First-principles data

r2SCAN meta-GGA gives ordered Hf₀.₅Ti₁.₅Pd (P4mm, No. 99) a states at the Fermi level of 0.61 per eV per atom.
r2SCAN meta-GGA predicts that K2CaP4O12 (I-4) has a field gradient Vzz (K) of -2.60 ×10²¹ V/m², a field gradient's asymmetry (K) of 0.02, a quadrupole coupling size (K) of 3.79 MHz, a highest NQR line (K) of 1.90 MHz, a field gradient Vzz (Ca) of 1.17 ×10²¹ V/m² and a field gradient's asymmetry (Ca) of 0.00.
r2SCAN+rVV10 predicts that ordered Rb₁.₅K₀.₅LiBi (P3m1, No. 156) has an electrons per atom (filled shells, Rb 4p) of 6.0, a band centre from the valence band top (filled shells, Rb 4p) of -12.18 eV, an electrons per atom (filled shells, K 3p) of 6.0, a band centre from the valence band top (filled shells, K 3p) of -14.98 eV, an electrons per atom (filled shells, Bi 6s) of 1.8 and a band centre from the valence band top (filled shells, Bi 6s) of -9.23 eV.
r2SCAN+U gives Fe₃Sb(PO₄)₆ (R3, No. 146) an elastic constant (C15) of 1.5 GPa.